Calculated properties

Q: What does r2SCAN+D3(BJ) give for BiGa3Sb2Se6Te3 (P31m, trigonal)?
A: The volume is 26.2 Å^3/atom.

Q: What does r2SCAN+SOC give for BiNbTi2Zr4 (Amm2, orthorhombic)?
A: The volume is 21.2 Å^3/atom.

Task: estimate the r²SCAN result for In2Pd4Ti3(0001) surface (P-3m1, trigonal) (thickness t = 8.5 Å) (remark: doubtful).
Answer: maximum atom-resolved spin moment 0.112 Bohr magnetons

Task: estimate the HSE result for a neutral Se-on-Mo antisite defect (site 1 of 2) in a sheet of Mo2WSe6 (27 atoms/cell).
Answer: CBM depth below vacuum 4.71 eV

Task: estimate the HSE result for Sr4RuGaO8 (Cmmm) (remark: not the ground state).
Answer: calculated largest eigenvalue gap in the neighborhood of the Fermi level 2.263 eV, calculated occupied-unoccupied gap 2.263 eV and maximum atom-resolved spin moment 1.804 Bohr magnetons

Task: estimate the GGA-PBEsol result for CoZr3Ge2 (Pnma, orthorhombic).
Answer: volume 17.8 Å^3/atom

Q: What does rVV10 give for SiSbTe3 (R-3, rhombohedral) (remark: doubtful: the gap is so narrow that the bands may be inverted)?
A: The hole effective mass (harmonic mean over directions) is 0.233 mₑ.

Task: estimate the r²SCAN result for Al3CuNi2 (P4/mmm, tetragonal).
Answer: unit-cell edge length a 2.892 Å and c 8.679 Å